Calculated properties

1. amorphous InGaZnO4 with a low mass density of 4.75 g cm⁻³, Zn atom (neighbours O at 1.91, 1.92 and 1.95 Å; H at 1.77 Å; nearest metal Zn at 2.90 Å; 1.69 Å from the defect) at an O vacancy holding one H (charge -1; as H on metal; the missing O was bonded to 1 In and 3 Zn; nearest metals Zn at 1.7 Å, In at 2.0 Å, Zn at 2.3 Å, Zn at 3.1 Å and Zn at 3.2 Å): HSE06 ΔSCF on r²SCAN geometries (remark: not checked against measurements; a learned potential made the glass; it may ionize in a larger cell; metals trap two of the electrons, and in HSE06 such forms are almost never as stable as charge +1; without the cell's charged background, about 0.2 eV higher per unit of positive charge) Zn 2p XPS binding energy shift vs. the mean over Zn atoms in the defect-free film 0.10 eV